Simulation summary

According to rev-vdW-DF2, the B_Ta defect 1.3 Å beneath the Al-terminated (110) surface of Al3Ta (B moves off-site on relaxation) has a h_B above the clean-surface top atomic plane of -2.23 Å, a B displacement from the ideal lattice site of 1.60 Å, a nearest B–Al separation of 2.12 Å, a nearest B–Ta separation of 2.26 Å, a B Bader charge of -2.44 e and a maximum host-atom displacement of 0.36 Å.

At the ωB97M-V//r²SCAN+rVV10 with a CCSD(T) cluster correction level, the etch step (*Si)2(*SiH)SiH + HCl(g) → (*Si)2(*SiH)SiCl + H2(g) (HCl replacing H) on Si(100)-(2×1) slab fully H-capped at the dimers, one H per dimer atom (periodic surface cell, 1.18 nm² in area) (remark: r2SCAN+rVV10 missed its lab check on barriers) shows an intrinsic barrier from the adsorbed state of 1.48 eV, a transition state energy with respect to the separated reactants of 1.29 eV, a reverse barrier from the adsorbed products of 2.12 eV and an effective barrier including desorption, defined as the largest rise from any state to a later state of 1.48 eV.

According to PBE0-D3(BJ)//ωB97X-D3(BJ), gaseous PbH (name: lead monohydride) (remark: not checked against measurements) has a vertical ionisation energy (VIE) of 7.30 eV, an IP_ad of 7.31 eV, a vertical electron affinity (VEA) of 0.88 eV, an EA_ad of 0.90 eV and a vertical detachment energy (VDE) of the anion of 0.90 eV.

According to RPBE//rev-vdW-DF2, OSiO* → SiO* + O* on Al/Ni-terminated NiAl(110) (remark: not checked against measurements) has a surface reaction energy ΔE, each adsorbate in its own cell of 0.92 eV.

At the HSE06-D3//r²SCAN+rVV10 level, Hf(OtBu)4 adsorbed on hydroxylated monoclinic HfO2(-111), with 2.3 terminal OH and 2.3 bridging OH per nm² (molecularly adsorbed at 0.57 per nm²) (remark: not checked against measurements) shows an E_ads (negative for stable adsorption) of -3.15 eV.

At the RPBE//rev-vdW-DF2 level, the reaction Ti(C6H6)2(g) + 3/2 [AlI3]2(g) + 9/2 H2(g) → Al3Ti(s) + 2 C6H6(g) + 9 HI(g) (remark: this method missed its lab check, putting depositions too far uphill) shows a ΔE_elec of reaction of 6.97 eV, a reaction free energy ΔG(T = 200 °C, pi = 1 bar for each gas) of 3.92 eV, a reaction free energy ΔG(T = 300 °C, pi = 1 bar for each gas) of 3.34 eV and a reaction free energy ΔG(T = 400 °C, pi = 1 bar for each gas) of 2.78 eV.

According to r²SCAN+rVV10, the band of the bend of OH bonded to Hf and Si (one mode per cell) at the reacting site after the step O-H* + HfCl4 → O-HfCl3* + HCl on amorphous SiO2 with 4.1 OH per nm² (1.5 nm² cell) (remark: such values missed their lab check in r2SCAN+rVV10; one small patch, and a learned potential made the glass; the product may have lower forms) has a wave number (harmonic) of 1206 cm^-1 and a harmonic wavenumber after deuteration (H → D) of 928 cm^-1.

At the ωB97X-D3(BJ) level, the gas-phase protolysis Ir(MeCp)(chd) + HCl → Ir(chd)Cl + MeCpH (MeCpH: 1-methylcyclopentadiene, chd: 1,3-cyclohexadiene) shows a molar reaction entropy ΔrS at T = 298 K and p = 1 bar of 53.6 J/(mol K) and a ΣZPE(products) − ΣZPE(reactants) of 7.8 kJ/mol.

According to rev-vdW-DF2, the reaction CH3CH(CH)NC(CH3)NCH(CH2)CH3* → CH3CH(CH)NC(CH3)NCH(CH)CH3* + H* on Co(0001) (remark: not checked against measurements) has a surface reaction energy ΔE, each adsorbate in its own cell of -0.20 eV.

At the harmonic transition-state theory on RPBE//rev-vdW-DF2 level, CH2CH* + O* -> C2H2* + OH* on Mo (321) shows a log10 k_fwd (s⁻¹ per site, unit coverages) at 200 °C of 1.6, a log10 k_fwd (s⁻¹ per site, unit coverages) at 300 °C of 3.7, a log10 k_fwd (s⁻¹ per site, unit coverages) at 400 °C of 5.1 and a log10(k_rev/s⁻¹) at 300 °C, per site at unit coverages of -0.6.

At the harmonic transition-state theory on r²SCAN+rVV10//rev-vdW-DF2 level, the step N2H4* + O* → NH2NH* + OH* on Ru(0001) with a preadsorbed O coverage of 5.9 nm⁻² (slab area 1.02 × 10⁻¹⁴ cm² per cell) (remark: the same calculation in rev-vdW-DF2 missed its lab check on clean surfaces' barriers; a lower minimum lies just before the saddle) shows a log10 k_fwd (s⁻¹ per site, unit coverages) at 200 °C of 10.3, a log10 k_fwd (s⁻¹ per site, unit coverages) at 300 °C of 10.6 and a log10 k_fwd (s⁻¹ per site, unit coverages) at 400 °C of 10.8.

According to HSE06 ΔSCF on r²SCAN+rVV10 geometries, an Al atom (bonded to 3 C, and to N of the surface) of intact adsorbed AlMe3 on a-Si3N4 with 4.3 NH2/nm² and 4.3 NH/nm² (surface concentration Γ = 0.86 nm⁻²) (remark: its lab check passed, but had no case like this; one small patch, and a learned potential made the glass; the surface is metastable, as it has a lower form; its calibration, in a metal, may not carry over) has a BE(Al 2p3/2) relative to E_vac of the surface prior to adsorption (single-line experimental calibration) of 76.20 eV.

At the RPBE on rescaled r²SCAN geometries level, a freestanding (111) thin film (t = 1.18 nm) of Al3Sc (scandium trialuminide) (Pm-3m) (5 atomic layers thick, top surface covered by an ordered oxygen overlayer at 3.5 atoms nm⁻², T = 300 K, current ∥ [1-21]) (remark: not checked against measurements) shows a ballistic conductance per unit width of 4.74 G₀/nm, a conductance per unit cross-section in the ballistic limit of 0.308 ×10¹⁵ S/m², a ballistic conductance per unit area relative to bulk of 0.553, a (σ/τ)/(σ/τ)_bulk at equal constant τ of 0.267 and a fraction of the adsorbate-free film's ballistic conductance along the same lattice direction of 0.902.

At the DFT (LDA) level, polar orthorhombic (Pca21) ZrO2 with Gd on 3.12% of the cation sites and F on 1.56% of the anion sites (zero stress, one Zr31GdO63F SQS supercell, coherent switching, oxygen moving across the cation planes, Pbcm pathway) (remark: the same calculation in r2SCAN+rVV10 missed its lab check; real films switch at far lower fields) shows an intrinsic coercive field from max. dE/dP along the path, forward switching of 14.2 MV/cm and an intrinsic Ec from the steepest slope of the path (backward) of 14.3 MV/cm.

According to HSE06 on r²SCAN geometries, an O atom (bonded to 2 In, 1 Ga and 1 Zn; to 1 In, 1 Ga and 1 Zn without the defect; 3.67 Å from the defect) at an O vacancy holding one H (charge -1; as H on metal; the missing O was bonded to 1 In and 3 Zn; nearest metals In at 1.6 Å, In at 1.8 Å, Zn at 2.0 Å, Zn at 3.6 Å and In at 3.9 Å) in amorphous InGaZnO4 (cooled at 270 K/ps) (remark: such values missed their lab check; a learned potential made the glass; metals trap two of the electrons, and in HSE06 such forms are almost never as stable as charge +1; includes a lasting rearrangement of the glass) has a ¹⁷O NMR quadrupolar coupling parameter C_Q of 4.31 MHz.

According to r²SCAN+rVV10, the reaction H* + H* → H2(g) (recombinative desorption) at neighbouring atoms of two dimers in one row (Ge-H and Ge-H) on H-passivated Ge(001)-(2×1) (slab model with a 2.56 nm² lateral cell) has a zero-point correction to the activation barrier of -0.07 eV and a zero-point energy correction to the reaction energy to the separated products of -0.14 eV.

At the CCSD(T)//ωB97X-D3(BJ) level, gaseous HfH2Cl (name: chlorodihydridohafnium) (remark: not checked against measurements) shows a vertical ionisation energy (VIE) of 7.87 eV, an IP_ad of 7.41 eV, a vertical electron affinity (VEA) of 0.85 eV, an EA_ad of 0.89 eV and a vertical detachment energy (VDE) of the anion of 1.19 eV.

According to transition-state theory on rev-vdW-DF2//r²SCAN+rVV10, the reaction MoOCl4 → MoOCl3* + Cl* at a full inhibitor layer of 3-hexyne (bound by hexyne → C6H9* + ½ H2; 3.4 per nm²) on bare W(110) (1.48 nm² cell, gas at 10 Pa) (remark: not checked against measurements; a product has no bond to the surface, and might desorb; each molecule is taken to wait as the bound ion; its electronic state is in doubt; the adsorbed precursor is ionized, so this holds only at about one per cell; the product can fall back, so it assumes a further step that takes 1 s; with estimated vibrations) has a log10(net TOF / s⁻¹) at 250 °C, without competing reactions of -3.6, a log10(net TOF / s⁻¹) at 400 °C, without competing reactions of -5.8 and a log10(net TOF / s⁻¹) at 550 °C, without competing reactions of -7.3.

According to DFT-HSE06, Cl-for-O substitution in the TaN(001)/a-HfO2/TaN(001) stack (excess O: 4.8 nm⁻²) (2.0 Å from the terminating plane of the electrode at interface 1, local bonding 2 Hf + 1 Ta, density per area 8.0×10¹³ cm⁻²) (remark: one site in one model) has a Bader electron transfer from the defect to the electrode of 0.43 and a Bader partial charge of Cl of -0.72 e.

According to r²SCAN ΔSCF, a Zn atom (neighbours O at 1.99, 1.99, 2.07, 2.16 and 2.43 Å; nearest metal Ga at 2.75 Å) in amorphous In-Ga-Zn-O (In:Ga:Zn = 2:2:1) (defect-free quenched configuration #6) (remark: not checked against measurements; a learned potential made the glass) has a Zn 2p chemical shift in binding energy, referenced to the average of all Zn sites in the defect-free film of 0.16 eV.

At the CCSD(T)//ωB97X-D3(BJ) level, the gas-phase DEA channel AlCl2(NH2) + e⁻ → AlCl2 + NH2⁻ (remark: not checked against measurements) shows a thermodynamic threshold (T = 0 K) of 3.88 eV.

At the r²SCAN+rVV10//rev-vdW-DF2 level, the reaction Si(CH3)(OCH(CH2N(CH3)2)(CH3))* → dmap* + SiCH3* on Ni(111) (dmap: 1-dimethylamino-2-propoxide) (remark: not checked against measurements) shows a surface reaction energy ΔE, each adsorbate in its own cell of -0.17 eV.

According to HSE06 on r²SCAN geometries, an extra ruthenium atom in a borosilicate glass with four B to 15 Si atoms (charge q = +1, average of all cells) (remark: not checked against measurements; the glass is a bond-switching model) has a migration energy barrier to a distance of 10 Å, referenced to the lowest site of 0.34 eV.

According to harmonic transition-state theory on rev-vdW-DF2, the elementary step SiHI2* → SiHI* + I* on the Ni-terminated (100) surface of δ-Ni2Si (axes b < a < c) (remark: this method missed its lab check on barriers; no saddle was found on the path; further bonds break past the saddle) has a base-10 logarithm of the forward reaction rate constant in s⁻¹ at 200 °C of 13.0, a base-10 logarithm of the forward reaction rate constant in s⁻¹ at 300 °C of 13.1, a base-10 logarithm of the forward reaction rate constant in s⁻¹ at 400 °C of 13.1 and a log10(k_rev/s⁻¹) at 300 °C, per site at unit coverages of 8.2.

At the transition-state theory on r²SCAN+rVV10 level, the reaction [C2H3O2]* + Ru(dmbd)(CO)3 → [C2H3O2]Ru(dmbd)(CO)2* + CO (Ru(dmbd)(CO)3 = tricarbonyl(2,3-dimethylbutadiene)ruthenium) at a full inhibitor layer of acetic acid (bound by AcOH → C2H3O2* + ½ H2; 6.7 per nm²) on bare Cu(111) (1.48 nm² cell, gas at 10 Pa) (remark: not checked against measurements; an unconfirmed saddle; with estimated vibrations) shows an activation energy for reaction out of the adsorbed state from the Arrhenius equation at 250 °C of 2.01 eV, a log10 of the prefactor of the reaction from the adsorbed state in s⁻¹ at 250 °C of 11.1, a lg(k/s⁻¹) for the reaction starting from the adsorbed state, 250 °C of -8.3, a log10 of the back-reaction rate constant in s⁻¹ at 250 °C of 8.7 and a log10 γ (γ = reaction probability per collision) at 250 °C of -23.6.

According to r²SCAN+rVV10, monoclinic P21/c ZrO2 with 9.38% cation-site Mg doping and 4.69% of O sites vacant for charge compensation (zero stress, one Zr29Mg3O61 special quasirandom structure (SQS)) has a mass density ρ of 5.502 g/cm^3 and an ω_eff of the polar phonons of 347 cm^-1.

At the DFT-PBEsol level, the anatase polymorph of TiO2 with 1 O-site vacancy and substitution of 2 Ti by Al per 24 formula units (most stable ordering identified (P2/m), optimized at zero stress) (remark: not checked against measurements) shows an ω_min of the optical phonons at Γ (71-atom cell, nonanalytic term excluded) of 62 cm^-1 and a maximum zone-center optical frequency ω_max for the 71-atom cell excluding LO-TO splitting of 931 cm^-1.

According to PBE0-D3(BJ) on r²SCAN+rVV10 geometries, one Kr atom in amorphous phosphosilicate with a 1:8 phosphorus-to-silicon atom ratio (represented by Si32P4O74) (most favorable site in one cell, center to nearest glass atom 2.78 Å before insertion, shortest contact after insertion 2.93 Å for Kr–O) (remark: not checked against measurements; the glass is a bond-switching model) has a solution energy E_sol (gas-phase reference, negative = bound) of 0.04 eV.

At the PBE0-D3(BJ)//ωB97X-D3(BJ) level, the gas-phase dissociative ionization e⁻ + Al(NMe2)2 → Al(NMe2)⁺ + NMe2 + 2 e⁻ (remark: not checked against measurements) shows a thermodynamic threshold (T = 0 K) of 9.67 eV.

According to DFT-r2SCAN, gallium at the bismuth position in Aurivillius-phase SBT (Cmc21) has a Bader charge on Ga for defect charge state q = 0 of 1.96 e and a Bader charge on Ga for defect charge state q = -2 of 0.78 e.

At the DFT-r2SCAN level, monoclinic P21/c HfO2 with 6.25% cation-site La doping and 1.56% of O sites vacant for charge compensation (in-plane lattice fixed to the polar phase's (111) plane at +1% biaxial strain, most stable orientation of this phase, one Hf30La2O63 special quasirandom structure) (remark: not checked against measurements) shows a shortest edge length of the pseudo-cubic unit cell of 4.964 Å, an intermediate edge length of the pseudocubic cell of 5.128 Å and a longest pseudocubic lattice constant of 5.313 Å.

According to HSE06+D3(BJ)//r²SCAN+rVV10, a cluster of 6 W atoms on a single layer of 1T-PtSe2 (lowest-energy geometry found, no chemical reaction with the support) (remark: the same calculation in r2SCAN+rVV10 missed its lab check; a larger cell may hold a lower, longer shape; includes a reaction with the surface; rests on an intact structure that is metastable against reacting with the surface) has an Eb/n relative to isolated adatoms (positive = attractive) of -1.25 eV.